Calculated properties

crystal, symmetry, case, method, remark, result, observed
AlIn2As2Sb, #44, "point defect Ge_{In} (next to 4 As), 1 in every 10 substituted", DFT (PBEsol), doubtful, unit cell dimension c 18.28 angstrom; relative variation of the volume per atom -0.315 %, -
Ag3BO3, #167, "point defect Zn_{Ag}, 1 in every 12 substituted", DFT (PBE), -, unit cell dimension c 13.91 angstrom; average distance from the dopant site to its 2 nearest neighbors 1.915 angstrom; relative variation of the volume per atom -1.847 %, -
ordered Hf0.5Zr0.5SSe, #156, "point defect N_{S} (next to 3 Zr), 1 in every 8 substituted", PBE+D3(BJ), doubtful, unit cell dimension c 11.86 angstrom, -
infinite-layer FeSrO2, -, "point defect P_{O}, doped with 12.5% phosphorus", DFT (PBE), -, unit cell dimension c 3.663 angstrom; average distance from the dopant site to its 2 nearest neighbors 2.154 angstrom; relative variation of the volume per atom 10.01 %, -
15R-ZnS, R3m, "Ga substituting for Zn (site 3 of 5), 20% Ga", DFT (PBEsol), doubtful, unit cell dimension c 46.02 angstrom, -
MoNbTe4, P-6m2, "W substituting for Mo, 1 in 4", rev-vdW-DF2, doubtful, unit cell dimension c 13.82 angstrom, -
ordered SnS0.6Se1.4, #156, -, rev-vdW-DF2, doubtful, unit cell dimension c 30.13 angstrom, -
LiScBi2O7, C2, "N substituting for O (site 3 of 4), 14.3% N", DFT (PBE), -, unit cell dimension c 5.489 angstrom; average distance from the dopant site to its 2 nearest neighbors 2.229 angstrom, -
MoSi2-type Hf2Cu, I4/mmm, "Pt substituting for Cu, under -0.8% of biaxial strain in the (001) plane, 1 in 9", DFT (PBEsol), doubtful, unit cell dimension c 11.18 angstrom, -
ZnGaInO4, #160, "point defect Hg_{Ga}, 1 in every 4 substituted", DFT (PBEsol), doubtful, unit cell dimension c 25.69 angstrom, -
AcBa3, #194, "point defect Y_{Ba}, 1 in every 18 substituted", r2SCAN meta-GGA, -, unit cell dimension c 6.936 angstrom; average distance from the dopant site to its 12 nearest neighbors 4.157 angstrom; relative variation of the volume per atom -3.040 %, -
Zr8N5, P-4m2, "Sn substituting for Zr (site 1 of 4), 12.5% Sn", r2SCAN meta-GGA, -, unit cell dimension c 9.559 angstrom; average distance from the dopant site to its 4 nearest neighbors 2.455 angstrom; relative variation of the volume per atom 2.278 %, -
SiGeO4, P-4m2, -, rev-vdW-DF2, doubtful, unit cell dimension c 7.802 angstrom, -
As2SbTe3, #156, "point defect I_{Te} (site 6 of 6), 1 in every 18 substituted", DFT (PBE), doubtful, unit cell dimension c 23.39 angstrom, -
NbCrO4, #119, "point defect N_{O} (next to 1 Cr and 2 Nb), doped with 25% nitrogen", r2SCAN meta-GGA, -, unit cell dimension c 9.691 angstrom; average distance from the dopant site to its 3 nearest neighbors 1.955 angstrom; relative variation of the volume per atom 0.709 %, -
ordered LiGa0.5Al0.5Te2, #82, "point defect Br_{Te}, doped with 25% bromine", DFT (PBE), -, unit cell dimension c 12.80 angstrom; average distance from the dopant site to its 4 nearest neighbors 2.791 angstrom; relative variation of the volume per atom 2.853 %, -
GeSb2Se2Te2, #160, "point defect Cd_{Sb} (next to 6 Se), 1 in every 8 substituted", rev-vdW-DF2, doubtful, unit cell dimension c 40.07 angstrom, -
graphite (C), #194, -, rVV10, "doubtful: the k-mesh, or the interpolation on it, may be too coarse", unit cell dimension c 6.734 angstrom; density 2.242 g cm⁻³; average spacing between adjacent layers 3.367 angstrom, "a = 2.46, c = 6.69 Å (graphite, 293 K), density 3.51 g/cm³ (lonsdaleite (hexagonal diamond), calculated density)"
Tl3AsSe3, #160, -, DFT (PBE), doubtful, unit cell dimension c 7.245 angstrom, "a = 9.8, c = 7.08 Å"
ordered Cd0.25Zn0.75O, #156, "point defect Al_{Zn} (site 1 of 6), doped with 16.7% aluminum", r2SCAN meta-GGA, doubtful, unit cell dimension c 21.59 angstrom, -
PbSiGe2, R3m, "Bi substituting for Pb, 1 in 7", DFT (PBEsol), doubtful, unit cell dimension c 20.86 angstrom, -
α-cristobalite SiO2, #96, -, DFT (PBEsol), doubtful, unit cell dimension c 7.036 angstrom, "a = 4.973, c = 6.927 Å (low cristobalite, from used silica brick, X-ray diffraction)"
TaP, I41md, "Nb substituting for Ta, 1 in 18", r2SCAN meta-GGA, "doubtful: the k-mesh, or the interpolation on it, may be too coarse", unit cell dimension c 11.45 angstrom, -
ordered MoSSe0.5Te0.5, #156, "point defect P_{Te}, 1 in every 4 substituted", PBE+D3(BJ), doubtful, unit cell dimension c 12.66 angstrom, -
GeBi2Sb2Te7, P3m1, "Pb substituting for Sb (site 2 of 2), 25% Pb", rev-vdW-DF2, doubtful, unit cell dimension c 24.05 angstrom, -
FeSe, #194, "point defect As_{Se}, doped with 25% arsenic", DFT (PBEsol), -, unit cell dimension c 4.867 angstrom, -
trigonal Se, -, -, r2SCAN+D3(BJ), -, unit cell dimension c 5.022 angstrom, "a = 4.35, c = 4.96 Å (A8)"